We ran DFT-PBEsol on rock-salt potassium bromide (Fm-3m) and found that its static permittivity is 5.3. Experiment gives it a static permittivity of 4.78 (NaCl structure).
When MgO (magnesia) (Fm-3m) is calculated with HSEsol, the static permittivity is 9.6. Experiment gives it a static permittivity of 9.8 (periclase).